First-principles data

| Compound | System | Method | Remark | Reaction energy from the separated reactants to the adsorbed products [eV] |
|---|---|---|---|---|
| amorphous Al2O3 with 7.2 OH per nm² | reaction Si2H6 → SiH2(SiH3)* + H*, 1.11 nm² cell | ωB97M-V//r²SCAN+rVV10 | not checked against measurements; a product has no bond to the surface, and might desorb; one patch of a glass that a learned potential made; the slab has a lower form | -0.30 |